Simulation summary

Task: estimate the r2SCAN result for Fe₉Al₂Ga in C2/m (atomic ordering with Immm symmetry).
Answer: net magnetization 1.77 μB per atom

Q: What does r2SCAN give for Ta₄Fe₃ in P6/mmm?
A: The net magnetization is 0.70 μB per atom.

Q: What does PBEsol give for Mn2Ir3Zn in P4/mmm (on the lattice of W2Ir3Zn)?
A: The net magnetization is 0.88 μB per atom.

Q: What does HSE06 give for HoNi3B2 in P6/mmm (remark: not the ground state)?
A: The net magnetization is 0.85 μB per atom.

Q: What does TM give for Co₆IrPt in P4/mmm?
A: The net magnetization is 1.51 μB per atom.

Task: estimate the BEEF-vdW result for Hf₂CoPd₉ in P4/mmm.
Answer: net magnetization 0.23 μB per atom

Q: What does HISS give for Sc₂CoPb in P4/mmm (remark: doubtful)?
A: The net magnetization is 0.18 μB per atom.

Q: What does LDA give for Ni₇Al in Fm3̄m?
A: The net magnetization is 0.30 μB per atom.

Q: What does TM give for CoPt₂Ni₉ in P4/mmm?
A: The net magnetization is 0.70 μB per atom.

Task: estimate the r2SCAN result for B20 manganese monosilicide (ε_biax = +1% in the (110) plane).
Answer: net magnetization 1.00 μB per atom
Experiment gives unstrained MnSi (P213) a saturation moment per atom of 0.2 μB (below Curie temperature).

Task: estimate the SCAN result for L12 FePt₃ (uniaxial strain ∥ [111]: +1.6%) (remark: not the ground state).
Answer: net magnetization 1.16 μB per atom
In the lab, unstrained FePt3 (disordered, Fm-3m) shows a saturation moment per atom of 1 μB (disordered by plastic deformation, 24.9 at.% Fe).

Q: What does v2-sregTM give for FeRhCo2 in P4/mmm?
A: The net magnetization is 1.80 μB per atom.